Crystal; Case; Method; Remark; Formation energy (against Sc(s), CH4(g), NH3(g) and H2(g)) [eV]
Sc(Me-amd)Cp adsorbed on Al/Sc-terminated Al3Sc(111); Me-amd: N,N'-dimethylacetamidinate; RPBE//rev-vdW-DF2; the same calculation in rev-vdW-DF2 missed its lab check; 8.86